{"compound": "gallium zinc oxide (amorphous, 1 Ga per 2 Zn)", "system": "O atom (neighbours Zn at 1.92 Å (which has 4 O), Zn at 1.93 Å (4 O), Zn at 1.95 Å (5 O), Zn at 2.07 Å (5 O)), non-defective cell, melt-quench realization 6, spectrum broadened by 1 eV, photon energies calibrated using the experimental ZnO peak", "method": "r2SCAN with half a core hole", "remark": "not checked against measurements; a learned potential made the glass", "O K-edge XAS peak cross-section (1st of 4 peaks) [Mb]": 0.77, "peak absorption cross section at the oxygen K edge (2nd peak out of 4) [Mb]": 1.17, "O K-edge XANES peak cross-section (peak 3 of 4) [Mb]": 0.96, "σ_peak (O K-edge, peak 4 of 4) [Mb]": 0.71}
{"compound": "interstitial H near the interface of ZrO2/SiO2 on Si(001)", "system": "0.7 Å into the amorphous SiO2 from interface 1, the upper (001) face of Si against SiO2, bonded to 2 Si at charge +1, bonded to 1 Zr at charge -1", "method": "HISS", "remark": "one site in one model; shallow levels aren't counted; its depth differs with its charge", "stable charge state at the Si VBM [e]": 1, "equilibrium charge state at E_F = E_C in Si [e]": -1}
{"compound": "(2×1) Ge(100) with one chlorine atom chemisorbed on each atom of the surface dimers", "system": "etch step (*Ge)2GeCl2 + HF(g) → (*Ge)GeCl2F + *GeH (HF breaking the Ge-Ge back bond; once the site has reacted with 1 Cl2), simulation cell of 1.28 nm²", "method": "HSE06-D3(BJ)//r2SCAN+rVV10 with a ωB97M-V cluster correction", "remark": "r2SCAN+rVV10 missed its lab check on barriers; includes the strain of a crowded layer", "energy barrier from the adsorbed reactants to the transition state [eV]": 1.38, "TS energy relative to isolated reactants [eV]": 1.06, "reverse activation energy [eV]": 1.85, "overall reaction barrier, taken as the greatest climb from any state to one after it [eV]": 1.38}
{"compound": "amorphous silicon oxycarbide with 9% C and no H (modelled as Si42C10O64)", "system": "reaction Si-C + HBr → Si-Br + H-C of one molecule with one Si-C bond, at one 1.89 Å bond picked as typical, with the attacked Si bonded to 3 O and 1 C, and the leaving C to 4 Si at angles of 107°, 114° and 117° to the bond, in the product", "method": "r2SCAN+rVV10", "remark": "the glass is a bond-switching model; the molecule splits at another bond first", "r(Si_attacked–C_leaving) [angstrom]": 3.08, "Si(attacked)–Br(molecule) distance [angstrom]": 2.32, "distance d(Br–H) between the molecule's Br and the H being transferred [angstrom]": 2.58, "internuclear distance r from the migrating H to the leaving-group C [angstrom]": 1.08}
{"compound": "one adsorbed Mg atom on an Ag(111) substrate", "system": "no reaction with the surface", "method": "r2SCAN+rVV10", "remark": "this method missed its lab check", "adsorption energy relative to the isolated gas-phase atom (positive = exothermic) [eV]": 1.53}
{"compound": "HF(ads) on (Al,Ir)-terminated IrAl(110) with F preadsorbed at 11.7 nm⁻²", "system": "in-plane cell area 1.02 nm²", "method": "RPBE//rev-vdW-DF2", "remark": "the same calculation in rev-vdW-DF2 missed its lab check on clean surfaces; the surface itself rearranges; the layer rearranges into a lower form than its reference; may include a further rebuilding of the surface", "adsorption energy E_ads (negative = bound) [eV]": -0.13, "change in adsorbate binding energy from the clean surface (positive = weakened, negative = strengthened) [eV]": -0.13}
{"compound": "a-CaMgSi2O6", "system": "reaction Si-O + NH3 → Si-NH2 + H-O of one molecule with one Si-O bond, attack at Si 4-fold coordinated by O, leaving O linked to 1 Si and 2 Mg at 113° and 125° to the reacting bond, one 1.65 Å bond chosen for low product energy", "method": "r2SCAN+rVV10", "remark": "a learned potential made the glass", "computed band gap E_g at Γ of the pristine host (no molecule present) [eV]": 4.42, "computed cell bandgap at the Γ point with the molecule adjacent, prior to reaction [eV]": 4.36, "computed zone-centre energy gap of the cell at the reaction's saddle point [eV]": 3.58, "computed band gap E_g of the simulation cell (Γ point, product) [eV]": 4.62}
{"compound": "one adsorbed O atom on an Rh(110) substrate", "method": "transition-state theory on r2SCAN+rVV10 with PBEsol's prefactor", "remark": "this method missed its lab check on barriers; the slab's magnetism may be an artefact", "jump rate per path in the next-easiest direction after the easiest at 25 °C [s⁻¹]": 100, "jump rate per path in the next-easiest direction after the easiest at 100 °C [s⁻¹]": 16000, "jump rate per path in the next-easiest direction after the easiest at 250 °C [s⁻¹]": 4.9e+06, "jump rate per path in the next-easiest direction after the easiest at 400 °C [s⁻¹]": 1.2e+08}